First-principles data

When monoclinic CoNiPt10 (P2/m, no. 10) is calculated with r2SCAN+rVV10 (remark: not the ground state), the density of states within about 0.4 eV of the Fermi level is 0.892 states/eV per atom, the spin polarisation near the Fermi level is -20.08 % and the largest spin moment on one atom is 2.403 μB.
We ran hybrid DFT (HSE06) on tetragonal W5Si3 (pentatungsten trisilicide) (I4/mcm, no. 140) (+1.6% biaxial strain in the (110) plane) and found that its density of states within about 0.4 eV of the Fermi level is 0.464 states/eV per atom, its energy relative to the unstrained cell is 12.02 meV/atom and its mean in-plane stress, positive in tension is 8.060 GPa.
We ran PBEsol+SOC on MnCdAl2 (I4/mmm) and found that its density of states within about 0.4 eV of the Fermi level is 0.352 states/eV per atom, its largest spin moment on one atom is 2.474 μB and its largest orbital moment on one atom, in size is 0.021 μB.
We ran DFT-LDA on tetragonal Pt2Si3 (P-4c2, no. 116) and found that its density of states within about 0.4 eV of the Fermi level is 0.414 states/eV per atom.
We ran DFT (r2SCAN) on orthorhombic Ga4La3Rh4 (Immm, no. 71) and found that its density of states within about 0.4 eV of the Fermi level is 0.633 states/eV per atom.
When tetragonal MnPd7 (I4/mmm, no. 139) is calculated with DFT (r2SCAN) (remark: doubtful), the density of states within about 0.4 eV of the Fermi level is 1.078 states/eV per atom.
We ran DFT (PBEsol) on orthorhombic Fe5Ge2 (Ibam, no. 72) (+2% biaxial strain in the (001) plane) and found that its density of states within about 0.4 eV of the Fermi level is 0.871 states/eV per atom, its spin polarisation near the Fermi level is -24.08 %, its largest spin moment on one atom is 2.362 μB, its energy relative to the unstrained cell is 6.007 meV/atom and its mean in-plane stress, positive in tension is 3.937 GPa.
We ran r2SCAN+rVV10 on rhombohedral B2In5N5P2 (R3m, no. 160) and found that its density of states within about 0.4 eV of the Fermi level is 0.183 states/eV per atom.